DFT results

Calculations on RhSn2 (space group I4/mcm, #140) (+2% (001) biaxial strain, out-of-plane dimension fixed) with MACE-MPA-0 (machine-learned potential) yield a lowest zone-center optical phonon frequency (negative if imaginary) of 76.13 cm⁻¹.